θ-alumina [C2/m], Hf–Ga complex (Hf_Al–Ga_Al), lowest formation energy configuration for each q by HSE06 (remark: not checked against measurements) → change in formation energy at a hydrostatic volume change of -1.5% (charge +1, Fermi level at the valence band top) 257 meV, change in formation energy at a hydrostatic volume change of +1.5% (charge +1, Fermi level at the valence band top) -252 meV, change in formation energy at -2% biaxial strain in the (001) plane (charge +1, Fermi level at the valence band top) 520 meV, change in formation energy at +2% biaxial strain in the (001) plane (charge +1, Fermi level at the valence band top) -529 meV, change in formation energy at -1% strain under uniaxial stress along [100] (charge +1, Fermi level at the valence band top) 60 meV, change in formation energy at +1% strain under uniaxial stress along [100] (charge +1, Fermi level at the valence band top) -62 meV
monoclinic ZrO2 [P21/c], Mg on Zr's site next to Nb on Zr's site, in its lowest form at each charge by HSE06 (remark: the pair may not be bound; the supercell may bias an open shell's anisotropy; not checked against measurements) → change in formation energy at a hydrostatic volume change of -1.5% (charge -3, Fermi level at the valence band top) 75 meV, change in formation energy at a hydrostatic volume change of +1.5% (charge -3, Fermi level at the valence band top) -24 meV, change in formation energy at -2% biaxial strain in the (001) plane (charge -3, Fermi level at the valence band top) 328 meV, change in formation energy at +2% biaxial strain in the (001) plane (charge -3, Fermi level at the valence band top) -229 meV, change in formation energy at -1% strain under uniaxial stress along [100] (charge -3, Fermi level at the valence band top) 125 meV, change in formation energy at +1% strain under uniaxial stress along [100] (charge -3, Fermi level at the valence band top) -120 meV